Calculated properties

gaseous La(OH)(OEt)2⁺ (doublet, cation of: diethoxo(hydroxo)lanthanum) was studied in ωB97X-D3(BJ), where its Hirshfeld charge q(La) equals 1.17 e, its sum of Hirshfeld atomic charges over the OH ligand equals -0.28 e, its least positive Hirshfeld charge on one ethoxo ligand equals -0.21 e, its most positive Hirshfeld charge on one ethoxo ligand equals 0.32 e, its La Hirshfeld spin population equals 0.01 and its sum of Hirshfeld spin populations on O and H of the hydroxo ligand equals 0.01.